crystal, system, functional, remark, result
one CO molecule on free-standing monolayer h-BN with a triangular nine-atom hole (six B and three N) whose 9 rim atoms each carry one H, -, rev-vdW-DF2 on r2SCAN+rVV10 geometries, r2SCAN+rVV10 missed its lab check on the few such cases measured, "adsorption energy (in its physisorption well on the way in, negative if bound) -0.177 eV; potential energy at the intrapore minimum (free-gas limit taken as zero) -0.179 eV; adsorption energy (in its physisorption well on the way out, negative if bound) -0.119 eV"
2×1 reconstruction of the clean Si(001) surface, "reaction As4(g) → As4* (adsorption of a growth species), 2.36 nm² cell", HSE06-D3(BJ)//r2SCAN+rVV10, not checked against measurements, energy change on adsorption ΔE -1.66 eV
clean GaP(001)-2×4 with mixed dimers, "reaction GaCl(g) → GaCl* (adsorption of a growth species), 2.36 nm² cell", rev-vdW-DF2//r2SCAN+rVV10, not checked against measurements; a bond of the slab itself opens, adsorption energy (negative if bound) -0.92 eV
"AlMe3 adsorbed on zinc-blende ZnS(110), with one H2S for each top Zn, a third of them split into SH and H", "coverage 0.82 per nm², intact", r2SCAN+rVV10 in VASP, not checked against measurements, adsorption energy relative to ½ Al2Me6 -0.41 eV
"AlMe2Cl adsorbed on AlN(0001), with OH on three in four of the top Al atoms and H2O on the rest", "coverage 1.00 per nm², intact", r2SCAN+rVV10, "not checked against measurements; the slab has an unscreened polarization field; the surface is metastable, as it has a lower form", adsorption energy relative to ½ [AlMe2Cl]2 -1.07 eV
atomic P on the Al-terminated γ-TiAl(110) surface, "indices of the four-atom cell, 1.5 P atoms/nm², most stable site", r2SCAN+rVV10 on rescaled rev-vdW-DF2 geometries, the same calculation in rev-vdW-DF2 missed its lab check on pure metals; the slab may have a lower magnetic state, "Ead of P with μ_P = E(PH3) − (3/2) E(H2) (gas-phase molecules, negative if exothermic) -1.45 eV"
one O2 molecule on free-standing pristine hexagonal bilayer SiO2, -, RPBE-D3(0) on r2SCAN+rVV10 geometries, r2SCAN+rVV10 missed its lab check on the few such cases measured, Ead at the equilibrium physisorption distance (negative means bound) -0.099 eV; potential energy at the intrapore minimum (free-gas limit taken as zero) 0.063 eV
AlMe3 adsorbed on bare Pd(111), "coverage 0.95 per nm², intact", r2SCAN+rVV10, "this method missed its lab check; partly dissociated, with a bond stretched by over 18%", adsorption energy relative to ½ Al2Me6 -1.82 eV
"AlMe3 adsorbed on hydroxylated α-Al2O3(1-102), with 4.1 terminal OH and 4.1 bridging OH per nm²", "coverage 0.82 per nm², intact", rev-vdW-DF2//r2SCAN+rVV10, "not checked against measurements; at best metastable, as a reacted form is lower in r2SCAN+rVV10", adsorption energy relative to ½ Al2Me6 -1.10 eV
atomic O on the Al-terminated θ-CuAl2(001) surface, "1.4 O atoms/nm², most stable site", r2SCAN+rVV10 on rescaled rev-vdW-DF2 geometries, the same calculation in rev-vdW-DF2 missed its lab check on pure metals, O adsorption energy E_ads referenced to gas-phase H2O minus H2 (negative values are exothermic) -2.26 eV
clean GaAs(111)A-2×2, "reaction GaCH3(g) → GaCH3* (adsorption of a growth species), 1.66 nm² cell", rev-vdW-DF2//r2SCAN+rVV10, not checked against measurements, energy change on adsorption ΔE -0.44 eV
AlMe3 adsorbed on bare Re(0001), "coverage 0.95 per nm², intact", r2SCAN+rVV10, this method missed its lab check, adsorption energy relative to ½ Al2Me6 -1.63 eV